Computed values

Task: estimate the PBE0-D3(BJ) on r²SCAN+rVV10 geometries result for the reaction Zn-O + HCl → Zn-Cl + H-O of one molecule with one Zn-O bond in a-ZnSnO3 (at one 1.93 Å bond picked as typical, with the attacked Zn bonded to 4 O, and the leaving O to 3 Zn and 1 Sn at angles of 110°, 119° and 126° to the bond) (remark: a learned potential made the glass; the molecule falls apart with no barrier; the attacked bond doesn't fully break).
Answer: theoretical cell bandgap at the Γ point after the reaction 2.98 eV